Computed values

Task: estimate the DD-PBE0 on HSE06 geometries result for a pair made of a nitrogen atom occupying an oxygen lattice site and a silicon atom occupying a hafnium lattice site in polar orthorhombic hafnium dioxide [Pca2$_{1}$, orthorhombic] (net charge 0, electron spin 1/2, host O site with 3 bonds to Hf averaging 2.10 Å, symmetry close to C1) (remark: this charge is never the stable one; the electron may be partly the host's own).
Answer: net unpaired spin on all hafnium atoms combined -0.01 electrons, net unpaired spin on all nitrogen atoms combined 0.84 electrons, net unpaired spin on all oxygen atoms combined 0.18 electrons and net unpaired spin on all silicon atoms combined -0.01 electrons